DFT results

r2SCAN gives Zr6FeTe2 (space group P-62m) a width of the hyperbolic energy window of 0.00 eV, a chroma in the L*a*b* color space of 4, a L* colour parameter of 78, a color coordinate a* of 0.00, a CIE 1976 colour parameter b* of 4 and a smallest eigenvalue of the plasma frequency tensor of 1.49 eV.
HSE06 gives Cu2BeSnTe4 (space group I-4) a theoretical Eg of 0.7 eV.
r2SCAN gives Cs2MnTe2(130) (space group Ibam) a surface energy γ of 0.1 J m⁻².
r2SCAN gives La2Be2O5 (space group C2/c) a G-modulus of 82 GPa and a tensile modulus of 210 GPa.
HSE06 gives CuMgInTe3 (space group C2221) a theoretical min. direct gap of 1.46 eV.
r2SCAN+U+rVV10 gives spinel nickel germanate a largest atom-resolved magnetic moment of 1.70 μ_B, a μ0M of 0.00 T and an energy by which FM order is favored over the best competing order of -3 meV per magnetic atom. Measurements on it find an ordered moment of 2.2 μB (spinel, for Ni, neutron diffraction).
r2SCAN0 gives NaCaP (space group P-62m) a theoretical Eg of 3.0 eV.
Boltzmann equation in r2SCAN gives CaTi2O5 (space group Pmmn) an off-diagonal share of the lattice thermal conductivity at 300 K from r2SCAN Boltzmann transport of 6.80 %, a max/min LTC anisotropy at 300 K (DFT-r2SCAN + BTE) of 1.98, a smallest eigenvalue of the κL tensor at 300 K (r2SCAN-BTE) of 4.40 W/mK, a mean phonon Γ/ω at 300 K (r2SCAN BTE) of 1.83 % and an isotropic average of the lattice thermal conductivity at 300 K at the r2SCAN level of 6.01 W/mK.
r2SCAN predicts that the (02-21) surface of Sc(OH)3 (space group R-3) (remark: may be polar) has a surface energy γ of 1.6 J m⁻².
r2SCAN predicts that SmCoGe (space group Pnma) (remark: 4f moments left out) has a net magnetic moment μ of 0.0 μB/atom.
r2SCAN gives antiperovskite Ti3TlC a solar absorptivity of a planar surface of 50 %, a T_vis (daylight, 200 nm thick film) of 0.00 %, a plasmonic quality factor −ε1/ε2 at 555 nm of 0.00 and an optical reflectivity at a wavelength of 555 nm of 50 %.
r2SCAN predicts that ZnInAlTe4(101) (space group I-4) (remark: may be polar) has a surface energy γ of 0.3 J m⁻².